Task: estimate the r²SCAN result for a Si vacancy near the SiO2/4H-SiC interface on the polar faces (model 3) (SiO2/4H-SiC(0001) (Si-face), interface 1, depth 0.6 Å in the 4H-SiC, coordinated by 3 C + 1 O) (remark: one site in one model; the defect moves or rebonds away from this site; includes a wider rearrangement of the stack; the same calculation in HSE06 missed its lab check).
Answer: effective correlation energy U (charge -1) -0.26 eV